With DFT-PBE, we obtain for TiNb2CN2 in P-3m1 a D(E) averaged from about 0.4 eV below to about 0.4 eV above EF of 0.435 states/eV per atom.

With DFT-PBEsol, we obtain for a neutral vacant oxygen site in CuO (copper oxide) in P42/mmc, No. 131 (calculated in a cell of 32 atoms) a D(E) averaged from about 0.4 eV below to about 0.4 eV above EF of 0.574 states/eV per atom.

Calculations on In substituting for W in NbWSe4 in P-6m2 (1 in 4) with PBE+D3(BJ) (remark: doubtful) yield a D(E) averaged from about 0.4 eV below to about 0.4 eV above EF of 0.654 states/eV per atom.

Calculations on HfZrNbN3 (hafnium zirconium niobium nitride) in I4mm, No. 107 with DFT (r2SCAN) yield a D(E) averaged from about 0.4 eV below to about 0.4 eV above EF of 0.320 states/eV per atom.

With DFT-PBE, we obtain for O substituting for N (next to 2 Ti and 4 Zr) in ZrTiN in Cmmm (25% O) a D(E) averaged from about 0.4 eV below to about 0.4 eV above EF of 0.558 states/eV per atom.

With DFT (LDA), we obtain for a neutral Hf vacancy in rock-salt HfC in Fm-3m (32-atom cell) a D(E) averaged from about 0.4 eV below to about 0.4 eV above EF of 0.249 states/eV per atom.

With DFT-PBEsol, we obtain for TiN (titanium nitride) in I4/mmm, No. 139 (with -1% equibiaxial strain applied parallel to (001)) a D(E) averaged from about 0.4 eV below to about 0.4 eV above EF of 0.381 states/eV per atom.

Calculations on Sc substituting for Ta in Ta2VC3 in I4/mmm (10% Sc) with DFT (LDA) yield a D(E) averaged from about 0.4 eV below to about 0.4 eV above EF of 0.398 states/eV per atom.